We ran r2SCAN, harmonic on ThAl2 [P6/mmm] and found that its r2SCAN frequency of the lowest optical mode at Γ (negative values denote imaginary frequencies) is 148 1/cm, its highest Γ-point phonon frequency without LO-TO splitting (r2SCAN) is 398 1/cm, its lowest r2SCAN phonon frequency at zone-boundary points q = G/2 (negative if imaginary) is 56 1/cm, its largest imaginary phonon frequency (r2SCAN, given as negative, 0 if none) is 0 1/cm, its highest phonon frequency calculated with r2SCAN is 412 1/cm and its r2SCAN phonon frequency averaged over all modes is 204 1/cm.
When ordered TaSe$_{1.5}$S$_{1.5}$ [P2$_1$/m] is calculated with vdW-DF3-opt2, the ρ is 7.20 g cm⁻³, the signed distance to the hull of all other phases (positive above) is 24 meV/atom and the DOS at E$_F$ is 0.09 per eV per atom.
When CdHgZr [F$\bar{4}$3m] is calculated with r²SCAN, the total magnetic moment per atom is 0.00 μB/atom.
We ran Boltzmann equation in PET-MAD, on a structure that the potential relaxed and DFT didn't on nordenskiöldine (CaSnB$_2$O$_6$) (temperature: 300) and found that its direction-averaged lattice thermal conductivity at room temperature from the phonon BTE with a machine-learning interatomic potential is 10.72 W/(m K), its BTE-calculated κ$_{latt}$ in the direction of easiest heat flow at room temperature (ML interatomic potential) is 12.21 W/(m K), its Boltzmann-transport lattice thermal conductivity κ$_l$ along the poorest-conducting direction at room temperature from a machine-learned force field is 7.74 W/(m K), its κ$_L$ anisotropy (max/min) at room temperature from the phonon BTE with an ML potential is 1.58, its isotropic average of κ$_l$ at room temperature in the absence of isotopic disorder (MLFF-based Boltzmann transport calculation) is 11.01 W/(m K) and its average phonon linewidth-to-frequency ratio at room temperature from the Boltzmann transport equation with a machine-learned interatomic potential is 1.3 %.
When RuSbAs [Pmn2$_1$] is calculated with r²SCAN, the electronic contribution to the dielectric constant is 21.24, the lowest optical phonon frequency is 99 1/cm, the maximum zone-center phonon frequency with LO-TO splitting is 298 1/cm, the highest principal index of refraction is 4.99 and the mean Born dynamical charge on Ru is -6.18 e.
We ran r2SCAN, averaged at 300 K on Ta$_3$AgCa$_2$O$_{10}$ [I$\bar{4}$m2] and found that its average hole effective mass is 6.11 m0.
We ran r2SCAN with independent particles and HSE06's gap, at 589 nm on Ti$_3$Ba$_8$SiS$_{16}$ [Cm] and found that its refractive-index anisotropy Δn at 589 nm (when below the direct energy gap) is 0.012 and its refractive index at 589 nm (for photon energies below the direct gap) is 2.33.
We ran r2SCAN+rVV10 on Cd$_2$Mg$_2$Sr [I4/mmm] and found that its hyperbolic bandwidth is 0.00 eV, its C* (CIE L*C*h) is 11, its L* value is 86, its a* (CIE 1976 L*a*b*) is -3, its b* value is 11 and its lowest principal plasma energy is 6.26 eV.